[GGA-PBEsol] Sc4Pd2AgIn (space group R-3m), (10-10) surface, 5.5 Å film: density of states within about 0.2 eV of the Fermi energy = 0.849 states/eV per atom